We ran r²SCAN on intermetallic Mg₂Ga₉Sn (P4/mmm) and found that its unscreened plasma frequency is 8.31 eV, its root-mean-square Fermi velocity is 11.6 ×10⁵ m/s, its ρ_0 × λ is 8.71 ×10⁻¹⁶ Ω m², its min. plasma freq. is 7.74 eV, its largest principal value of ω_p is 8.58 eV and its ρλ product along the best axis is 8.24 ×10⁻¹⁶ Ω m².
When CoNiP2 (Pmc21) is calculated with r²SCAN, the unscreened plasma frequency is 3.51 eV, the root-mean-square Fermi velocity is 3.41 ×10⁵ m/s, the ρ_0 × λ is 15.0 ×10⁻¹⁶ Ω m², the min. plasma freq. is 3.31 eV, the largest principal value of ω_p is 3.62 eV and the ρλ product along the best axis is 13.9 ×10⁻¹⁶ Ω m².
When intermetallic Pd₃Pt₂Al (Cmmm) is calculated with r²SCAN, the unscreened plasma frequency is 5.08 eV, the root-mean-square Fermi velocity is 4.57 ×10⁵ m/s, the ρ_0 × λ is 9.95 ×10⁻¹⁶ Ω m², the min. plasma freq. is 4.53 eV, the largest principal value of ω_p is 5.87 eV and the ρλ product along the best axis is 7.22 ×10⁻¹⁶ Ω m².
When FeCl₄ (iron tetrachloride) (Cmmm) is calculated with r²SCAN+U+rVV10, the unscreened plasma frequency is 1.92 eV, the root-mean-square Fermi velocity is 2.82 ×10⁵ m/s, the ρ_0 × λ is 46.7 ×10⁻¹⁶ Ω m², the min. plasma freq. is 0.41 eV, the largest principal value of ω_p is 2.88 eV and the ρλ product along the best axis is 27.9 ×10⁻¹⁶ Ω m².